According to r2SCAN+rVV10, the (01-11) surface of Sn4Te5 [P-3m1] (ending in half a plane of Te over Te and Sn) has a Δz of surface Te (positive away from the slab center) of 0.03 angstrom. At the r2SCAN level, lanthanum oxytelluride (103) [I4/mmm] (O-terminated, with La<sub>2</sub>Te beneath) shows a Δz of surface O (positive away from the slab center) of -0.10 angstrom. According to r2SCAN, K<sub>3</sub>NaP<sub>2</sub>O<sub>6</sub>F<sub>2</sub> (0001) [P-3m1] (terminated by a half-occupied layer of K, with F beneath) has a Δz of surface K (positive away from the slab center) of -0.30 angstrom. At the r2SCAN+rVV10 level, rubidium cadmium bromide (100) [Pnma] (Br-terminated, with Rb beneath) shows a Δz of surface Br (positive away from the slab center) of -0.05 angstrom. According to r2SCAN, the (131) surface of Mg5CdO6 [C2/m] (ending in O over Mg5CdO4) has a Δz of surface O (positive away from the slab center) of 0.02 angstrom. According to r2SCAN, Ga<sub>3</sub>AlP<sub>4</sub> (210) [P-43m] (terminated by a half-occupied layer of GaAl, with 2 P beneath) has a Δz of surface Ga (positive away from the slab center) of -0.78 angstrom and a Δz of surface Al (positive away from the slab center) of -1.00 angstrom. At the r2SCAN+U level, NiMn<sub>4</sub>O<sub>8</sub> (20-1) [C2/m] (terminated by a half-occupied layer of Ni, with 2 O beneath) shows a Δz of surface Ni (positive away from the slab center) of -0.26 angstrom. At the r2SCAN level, the (001) surface of Sc3CS2 [Immm] (ending in S over Sc) shows a Δz of surface S (positive away from the slab center) of 0.03 angstrom. At the r2SCAN level, sodium orthoantimonate (011) [P2/c] (O-terminated, with 2 Na beneath) shows a Δz of surface O (positive away from the slab center) of -0.10 angstrom. According to r2SCAN, Pt<sub>2</sub>PdAl (010) [Fmmm] (terminated by a half-occupied layer of Pt, with Pt beneath) has a Δz of surface Pt (positive away from the slab center) of -0.29 angstrom. According to r2SCAN, NdNiGa<sub>2</sub> (010) [Cmmm] (Ga-terminated, with Nd beneath) has a Δz of surface Ga (positive away from the slab center) of -0.07 angstrom. According to r2SCAN+U, BaMnB<sub>2</sub>O<sub>5</sub> (100) [P2<sub>1</sub>/c] (O-terminated, with Ba beneath) has a Δz of surface O (positive away from the slab center) of -0.27 angstrom. According to r2SCAN, YGaO<sub>3</sub> (100) [C2/c] (Ga-terminated, with O and 2 O beneath) has a Δz of surface Ga (positive away from the slab center) of -0.93 angstrom. According to r2SCAN, LiNbO3-type magnesium titanate (11-20) (O-terminated, with O and O beneath) has a Δz of surface O (positive away from the slab center) of -0.08 angstrom. According to r2SCAN+U, the (10-10) surface of KNiCl3 [P63cm] (ending in Cl over KNiCl) has a Δz of surface Cl (positive away from the slab center) of -0.10 angstrom. According to r2SCAN, BaCoS<sub>2</sub> (001) [P-1] (BaCoS<sub>2</sub>-terminated, with BaCoS<sub>2</sub>, pattern: 2 of 2 that end so beneath) has a Δz of surface Co (positive away from the slab center) of -0.05 angstrom and a Δz of surface Ba (positive away from the slab center) of -0.18 angstrom. According to r2SCAN, CaBiRuO<sub>6</sub> (0001) [P-31c] (terminated by a half-occupied layer of Ca, with 3 O beneath) has a Δz of surface Ca (positive away from the slab center) of -1.32 angstrom. At the r2SCAN level, Ba<sub>5</sub>In<sub>5</sub>O<sub>12</sub> (001) [P-1] (terminated by a half-occupied layer of O, with BaInO beneath) shows a Δz of surface O (positive away from the slab center) of -0.35 angstrom. At the r2SCAN level, L12 ScIn<sub>3</sub> (110) (terminated by a half-occupied layer of ScIn, with 2 In beneath) shows a Δz of surface Sc (positive away from the slab center) of -0.31 angstrom and a Δz of surface In (positive away from the slab center) of 0.08 angstrom. At the r2SCAN level, the (110) surface of Ti3VC2 [Imma] (ending in half a plane of C over Ti) shows a Δz of surface C (positive away from the slab center) of -0.85 angstrom. According to r2SCAN, CaPtO<sub>3</sub> (100) [Cmcm] (CaPtO<sub>3</sub>-terminated, with CaPtO<sub>3</sub> beneath) has a Δz of surface Ca (positive away from the slab center) of -0.10 angstrom and a Δz of surface Pt (positive away from the slab center) of 0.22 angstrom. According to r2SCAN, Gd<sub>2</sub>W<sub>4</sub>O<sub>15</sub> (001) [P-1] (terminated by 2 O, with 2 W beneath) has a Δz of surface O (positive away from the slab center) of 0.06 angstrom. At the r2SCAN level, HfZr<sub>3</sub>O (110) [Pm-3m] (terminated by a half-occupied layer of Zr, with HfZrO beneath) shows a Δz of surface Zr (positive away from the slab center) of -0.19 angstrom. At the r2SCAN level, Al<sub>2</sub>AsP (112) [P-4m2] (Al<sub>2</sub>AsP-terminated, with Al<sub>2</sub>AsP beneath) shows a Δz of surface Al (positive away from the slab center) of -0.45 angstrom, a Δz of surface As (positive away from the slab center) of 0.25 angstrom and a Δz of surface P (positive away from the slab center) of 0.12 angstrom.